{"compound": "bare a-HfO2", "system": "tricarbonyl(trimethylenemethane)ruthenium adsorbed on a full inhibitor layer of aniline (bound by aniline → C6H6N* + H*; 1.7 per nm²), 1.19 nm² surface unit cell, gas-phase pressure of 10 Pa", "method": "transition-state theory on rev-vdW-DF2//r2SCAN+rVV10", "remark": "not checked against measurements; one patch of a glass that a learned potential made; with estimated vibrations", "log10(equilibrium coverage) of the molecularly adsorbed species at 250 °C, as a fraction of sites and with reactions neglected": -8.3}
{"compound": "methylated amorphous SiO2 as a model for SiOCH, with 2.8 Si–CH3 nm⁻² and 1.4 OH nm⁻²", "system": "reaction O-H* + AlH3(NMe3) → O-AlH2(NMe3)* + H2 (AlH3(NMe3) = trihydrido(trimethylamine)aluminium) at a full inhibitor layer of (dimethylamino)trimethylsilane (bound by SiMe3(NMe2) + H* → SiC3H9* + C2H7N; 0.7 per nm²), 1.45 nm² of surface per supercell", "method": "r2SCAN+rVV10", "remark": "not checked against measurements; one patch of a glass that a learned potential made; the slab may have a lower form", "ETS relative to the separated reactants [eV]": 0.86, "surface reaction barrier starting from the adsorbed state [eV]": 1.38, "increase in TS energy caused by the inhibitor, relative to the uninhibited surface, each at its best site [eV]": 1.16, "energy of the adsorbed products relative to the separated reactants [eV]": -0.17, "reaction energy between isolated reactants and isolated products [eV]": -0.28}